Calculated properties

According to r2SCAN meta-GGA, BeAs2 in P21/c has a distance to the convex hull of 0.0 meV atom⁻¹, a cohesive energy of the solid of 3.42 eV atom⁻¹ and a D_calc of 4.56 g/cm3.
At the r2SCAN meta-GGA level, α-ruthenium tetraphosphide in P21/c shows a computed electronic band gap of 1.0 eV. Experiment gives it a band gap of 0.38 eV (r, CdP4 type, powder, 300 to 500 K, thermal gap, twice the resistivity activation energy, resistivity vs temperature).